Computed values

We ran optB86b-vdW on triclinic ScYGeSiO7 (P1) (remark: doubtful: it includes the strain energy of another functional's geometry) and found that its E$_{mix}$ (ref. Y$_{2}$GeSiO$_{7}$ and Sc$_{2}$GeSiO$_{7}$, both Cm) is -6.238 meV atom⁻¹.